Simulation summary

## HfPt4S2Se8 (space group Cm), sheet, 2 layers
DFT-LDA results
remark: doubtful
EA: 5.1 eV

## Ti₂Ni₃Si₄ (space group No. 164), (112̄0) surface, d_slab = 7.6 Å
GGA-PBEsol results
surface energy: 1.9 J m-2

## Ca₃Ag₂ (space group No. 127)
PET-OMAD-S (machine-learned potential) results
formation enthalpy: -0.3 eV/atom

## Ru₂B₃ (space group No. 194), Au_Ru, sublattice concentration 1/16
HSE results
substitutional energy: 4.6 eV